Computed values

Formula; Theory; Remark; Log10 of the desorption rate constant in s⁻¹ (200 °C); Log10 of the desorption rate constant in s⁻¹ (300 °C); Log10 of the desorption rate constant in s⁻¹ (400 °C)
CH3CHCH2 on the (110) surface of molybdenum; detailed balance with unit sticking on rev-vdW-DF2; this method missed its lab check on binding energies; -0.9; 2.4; 4.6